Simulation summary

Calculations on cleavage of the AlCl(PH3)–Cl bond in gas-phase AlCl2(PH3) with B2GP-PLYP-D3(BJ)//ωB97X-D3(BJ) (remark: not checked against measurements) yield a ΔE_diss(0 K) of 3.42 eV.